First-principles data

Re2B3 [P6_3/mmc]
functional: r²SCAN
crystallographic density Dx: 13.90 g cm⁻³
E_hull (compound itself excluded from the hull): 14 meV atom⁻¹
E_coh per atom: 7.14 eV/atom
Fermi-level density of states: 0.31 per eV per atom

Rb2Au3Tl [Pmma]
functional: r²SCAN
crystallographic density Dx: 9.00 g cm⁻³
E_hull (compound itself excluded from the hull): -34 meV atom⁻¹
E_coh per atom: 2.64 eV/atom
Fermi-level density of states: 0.092 per eV per atom

La3Pd4Ge4 [Immm]
functional: r²SCAN
crystallographic density Dx: 7.99 g cm⁻³
E_hull (compound itself excluded from the hull): -2 meV atom⁻¹
E_coh per atom: 4.94 eV/atom
Fermi-level density of states: 0.64 per eV per atom

CsRbPtCd [F-43m]
functional: r²SCAN
crystallographic density Dx: 6.08 g cm⁻³
E_hull (compound itself excluded from the hull): 342 meV atom⁻¹
E_coh per atom: 1.90 eV/atom
Fermi-level density of states: 0.00 per eV per atom

EuHgBi2 [I4/mmm]
functional: r2SCAN+rVV10
crystallographic density Dx: 11.23 g cm⁻³
E_hull (compound itself excluded from the hull): 5 meV atom⁻¹
E_coh per atom: 2.62 eV/atom
Fermi-level density of states: 0.37 per eV per atom

Pb2Bi2Se5 [P-3m1]
functional: r2SCAN+rVV10
crystallographic density Dx: 7.82 g cm⁻³
E_hull (compound itself excluded from the hull): 3 meV atom⁻¹
E_coh per atom: 3.29 eV/atom

Ca2MnO3 [P-3m1]
functional: r2SCAN+U
crystallographic density Dx: 3.97 g cm⁻³
E_hull (compound itself excluded from the hull): 21 meV atom⁻¹

BaFe2Se4 [I4/m]
functional: r²SCAN
crystallographic density Dx: 5.14 g cm⁻³
E_coh per atom: 4.09 eV/atom

HoRu3B2 [P6/mmm]
functional: PBE
crystallographic density Dx: 10.29 g cm⁻³
E_hull (compound itself excluded from the hull): -8 meV atom⁻¹
Fermi-level density of states: 0.61 per eV per atom

CaPb2UO6 [P21/c]
functional: r2SCAN+rVV10
crystallographic density Dx: 8.53 g cm⁻³
E_hull (compound itself excluded from the hull): 61 meV atom⁻¹
E_coh per atom: 5.71 eV/atom

Ti2RuO6 [P4_2/mnm]
functional: r2SCAN+U
crystallographic density Dx: 5.12 g cm⁻³
E_hull (compound itself excluded from the hull): 54 meV atom⁻¹

cubic antiperovskite Ca3AsN
functional: PBE
crystallographic density Dx: 3.21 g cm⁻³
E_coh per atom: 3.88 eV/atom